When Si-H bond breaking by aqueous HF2⁻ etchant on silicon (SiH2(SiH3)-H cluster model) (extra explicit waters: 3, etchant: 1 M, mechanism: associative) is calculated with DLPNO-CCSD(T)/CBS//B3LYP-D4 plus ωB97M-V/SMD solvation (remark: this method missed its lab check; the change with temperature is unreliable), the log10 of the pseudo-first-order Eyring rate constant per bond in s⁻¹ at 80 °C and 1 mol/L etchant is -0.5.
We ran LC-ωPBE-D3(BJ)/SMD//B3LYP-D4 on the aqueous oxidation of the Si-H bond of Si(SiH3)(CH3)(OH)-H (a cluster model of silicon with carbon) by peracetic acid (3 further explicit waters, etchant at 1 mol/L, multistep oxidation) (remark: this method missed its lab check; the change with temperature is unreliable; a lower path may exist) and found that its log10 of the pseudo-first-order Eyring rate constant per bond in s⁻¹ at 80 °C and 1 mol/L etchant is -9.3.
When the aqueous cleavage of the Si-C bond of Si(NH2)3-CH2SiH3 (a cluster model of SiCN) by HF2⁻ (3 further explicit waters, etchant at 1 mol/L, associative path) is calculated with ωB97M-V/C-PCM//B3LYP-D4 (remark: this method missed its lab check; the change with temperature is unreliable; probably overstates the barrier, as another protonated group would leave first), the log10 of the pseudo-first-order Eyring rate constant per bond in s⁻¹ at 80 °C and 1 mol/L etchant is -5.1.
When the aqueous cleavage of the Al-O bond of [C2H8AlO8]⁺ (SMILES O=C1[O][Al+:1](<-[OH2])(<-[OH2])(<-[OH2])(<-[OH2:2])[O]C1=O, between its mapped atoms) by water (pure water, 3 explicit water molecules added, exchange of coordinated water with solvent) is calculated with ωB97M-V/C-PCM//B3LYP-D4 (remark: this method missed its lab check; the change with temperature is unreliable; ωB97M-V's barriers on metals are below measured ones), the decadic logarithm of the Eyring–Polanyi rate per bond in s⁻¹ at 80 °C in neat water is 7.5 and the decadic logarithm of the Eyring–Polanyi rate per bond in s⁻¹ at 160 °C in neat water is 8.6.
When the aqueous reaction Hf(OH)3-NHHf(OH)3 + F⁻ (Hf–N cleavage, cluster model of an oxidized Hf nitride surface) (plus 3 explicit H2O, etchant conc. 1 M, route beginning with attachment of the incoming group to the metal) is calculated with r2SCAN-D4/SMD//B3LYP-D4 (remark: this method missed its lab check; the change with temperature is unreliable; the metal has fewer neighbors than in many solids, so may react far more easily than its film; the metal may hold too few waters; ωB97M-V's barriers on metals are below measured ones; forms with a further bridge, which can be much lower, were left out), the log10 of the pseudo-first-order Eyring rate constant per bond in s⁻¹ at 80 °C and 1 mol/L etchant is 1.1.
When the aqueous cleavage of the Si-N bond of Si(NH2)2(OH)-NH2 (a cluster model of silicon nitride) by OH⁻ (3 further explicit waters, etchant at 1 mol/L, associative path) is calculated with LC-ωPBE-D3(BJ)/SMD//B3LYP-D4 (remark: this method missed its lab check; the change with temperature is unreliable; ωB97M-V's Si-N barriers are far below those from measured etch rates), the log10 of the pseudo-first-order Eyring rate constant per bond in s⁻¹ at 80 °C and 1 mol/L etchant is 0.6.
When Si–Ge bond cleavage in Si(GeH3)(OH)2-GeH3 (a cluster model of SiGe) by HF2⁻ in aqueous solution (extra explicit waters: 3, etchant: 1 M, mechanism: associative) is calculated with LC-ωPBE-D3(BJ)/SMD//B3LYP-D4 (remark: this method missed its lab check; the change with temperature is unreliable; ωB97M-V's barriers for Ge and SiGe are far above those from measured etch rates), the log10 of the pseudo-first-order Eyring rate constant per bond in s⁻¹ at 80 °C and 1 mol/L etchant is 2.1.
When the aqueous reaction of HCl with the Ga-silicate model cluster [Ga(OH)3-OSi(OH)3]⁻ to break the Ga-O bond (route starting with metal binding of the new group, in 1 M pre-associated etchant with 3 extra explicit solvent waters) is calculated with LC-ωPBE-D3(BJ)/SMD//B3LYP-D4 (remark: this method missed its lab check; the change with temperature is unreliable; the metal has fewer neighbors than in many solids, so may react far more easily than its film; the metal may hold too few waters; ωB97M-V's barriers on metals are below measured ones; forms with a further bridge, which can be much lower, were left out), the base-10 logarithm of the per-bond Eyring rate in s⁻¹ at 80 °C and a pre-associated etchant concentration of 1 mol L⁻¹ is 6.1.